Within HSE03, Sr$_6$ZnBi$_2$ [P31m] is found to have a density of states within about 0.4 eV of the Fermi level of 0.625 states/eV per atom.